Crystal; Space group; Case; Functional; Work function Φ [eV]
intermetallic ThPb; R-3m; (11-20) facet, 3.5 Å thick layer; DFT (PBEsol); 3.4
intermetallic Fe2CoPd; P4/mmm; (1 1 0) facet, 5.8 Å thick layer; DFT (PBE); 4.7
TaTi2Se6; -; P substituting for Se (next to 3 Ti) in a sheet, 8.33% P; r2SCAN+SOC; 5.2
intermetallic NiCuZn2; Pmmm; (1 1 0) facet, 8.4 Å thick layer; r2SCAN meta-GGA; 4.8